Calculated properties

gas-phase reaction [AlHCl2]2 → 2 AlHCl2 by a collision-limit estimate on CCSD(T)//PBE0-D3(BJ) (remark: not checked against measurements) => log10 of the upper limit to the high-pressure-limit rate constant (s⁻¹) at 200 °C 5.1, log10 of the upper limit to the high-pressure-limit rate constant (s⁻¹) at 300 °C 7.4, log10 of the upper limit to the high-pressure-limit rate constant (s⁻¹) at 400 °C 9.0
wurtzite AlN (P63mc), interstitial Mn, charge +1, no free-carrier scattering, 1e20 defects/cm³, averaged over directions by r²SCAN + T-matrix and Boltzmann transport (remark: this method missed its lab check on dopants that give free carriers; the defect's scattering is probably a little low) => lattice thermal conductivity at room temperature with defect scattering from force-constant changes only (defect mass neglected) 242 W m⁻¹ K⁻¹
amorphous Ru50Ta50 with one Ru atom replaced by Nb, mean over sites by DFT (r2SCAN) (remark: a learned potential made the glass) => Bader charge of Nb 0.74 e, atomic volume of Nb from Bader analysis 14.1 Å3, on-site magnetic moment of Nb 0.0 Bohr magnetons, nearest-neighbour distance from Nb 2.52 angstrom
Co at the Σ11 (113)[1-10] symmetric tilt grain boundary in fcc Rh, one solute atom per 0.84 nm² by RPBE (remark: only its sign in r2SCAN was checked against measurements) => Rice-Wang embrittlement energy per solute atom, signed negative for embrittlers and positive for cohesion enhancers, solute at its lowest-energy site on either fracture surface -0.07 eV
cyclo[C(C)CCHCHCH] adsorbed on Ir(111) by rev-vdW-DF2 (remark: this method missed its lab check) => formation energy relative to CH4(g) and H2(g) 6.56 eV
hydrogen–vacancy complex (one H in V_O) in amorphous InGaZnO4 quenched at a rate of 3 K ps⁻¹, mean over sites, Fermi level at the conduction band minimum, against ½O2 and ½H2 by DFT (r2SCAN) (remark: a learned potential made the glass; not checked against measurements; some of its traps are shallow in r2SCAN, and may ionise in a larger cell) => formation energy of the defect in the -1 charge state 4.98 eV
Hf0.5Zr0.5O2/SiO2 on a (001)-oriented silicon substrate, Si atom (bonded to 4 O at 1.60 to 1.68 Å; 2.6 Å into the amorphous SiO2 from the SiO2/Hf0.5Zr0.5O2 interface nearest the channel's lower face) in a stack by hybrid DFT (HSE06) (remark: one small model of the interface) => silicon partial atomic charge (IAO scheme, ground state) 1.83 e
breaking of the Si-O bond in a cluster model of SiO2, Si(OSiH3)(OH)F-OSiH3, on reaction with OH⁻ in the aqueous phase, 3 further explicit waters, etchant at 1 mol/L, associative path by ωB97M-V/SMD//B3LYP-D4 (remark: this method missed its lab check) => reactant complex (RC) electronic energy relative to infinitely separated reactants -99.2 kJ mol⁻¹, Eel(TS1, Si-O formation) − Eel(separated reactants) -48.8 kJ mol⁻¹, electronic energy of the intermediate (IM, adduct) relative to the separated-reactant asymptote -115.2 kJ mol⁻¹, TS2 electronic energy (Si-O bond breaks, vs. free reactants) -73.6 kJ mol⁻¹, ΔEel(separated reactants → product complex) -97.6 kJ mol⁻¹